Computed values

We ran MACE-MPA-0 (machine-learned potential) on Bi3SbPO4Cl [Cm] and found that its bulk elastic modulus is 32 GPa.

When ordered CaSe0.75S0.25 [Pm-3m, cubic] is calculated with GGA-PBEsol, the bulk elastic modulus is 56 GPa.

When SrPdPt [Imma, orthorhombic] is calculated with PET-OMat-S (machine-learned potential), the bulk elastic modulus is 95 GPa.

When RuNiSi4 [P4/mmm, tetragonal] is calculated with GGA-PBE, the bulk elastic modulus is 157 GPa.

When InGaO3 [R3c, rhombohedral] is calculated with MACE-MPA-0 (machine-learned potential), the bulk elastic modulus is 162 GPa.

We ran SevenNet-l3i5 (machine-learned potential) on IrNiGe2 [Pmn21] and found that its bulk elastic modulus is 152 GPa.

We ran PET-OMat-S (machine-learned potential) on CoCuAs4 [P-1, triclinic] and found that its bulk elastic modulus is 90 GPa.

When Ta2WNb2MoC3N3 [Cm, monoclinic] is calculated with PET-OMat-S (machine-learned potential), the bulk elastic modulus is 319 GPa.

We ran GGA-PBEsol on V4Fe4BiSb3 [P-43m, cubic] and found that its bulk elastic modulus is 173 GPa.

We ran LDA on ordered Mg0.5Zn0.5Al2O4 [F-43m, cubic] and found that its bulk elastic modulus is 210 GPa.

When ordered In0.5Al0.5As0.25P0.25Sb0.5 [Pm, monoclinic] is calculated with GGA-PBE, the bulk elastic modulus is 50 GPa.

We ran SevenNet-0 (machine-learned potential) on In2SbP [P3m1] and found that its bulk elastic modulus is 37 GPa.

When PtPd3Ge2Si2 [Pm, monoclinic] is calculated with MACE-MPA-0 (machine-learned potential), the bulk elastic modulus is 131 GPa.

When Hf7ZrC8 [P4/mmm] is calculated with PET-OMat-S (machine-learned potential), the bulk elastic modulus is 232 GPa.

We ran GGA-PBEsol on ordered Al0.75In0.25P0.5As0.5 [Pm, monoclinic] and found that its bulk elastic modulus is 74 GPa.

We ran PET-MAD-S 1.6 (machine-learned potential) on In2Al5AsSb6 [Cm] and found that its bulk elastic modulus is 50 GPa.